Q: What does DFT-r2SCAN give for an O atom (bonded to 1 In, 1 Ga and 1 Zn; 1.62 Å from the defect) at interstitial H (charge -1; as a hydroxyl; nearest metals Ga at 2.3 Å, Zn at 2.4 Å, Zn at 2.7 Å, Ga at 2.8 Å and In at 2.9 Å) in amorphous InGaZnO4 with a low mass density of 5.53 g cm⁻³ (remark: such values missed their lab check; a learned potential made the glass; metals trap two of the electrons, and in HSE06 such forms are almost never as stable as charge +1)?
A: The quadrupole coupling C_Q of ¹⁷O is 3.92 MHz and the field-gradient asymmetry η is 0.45.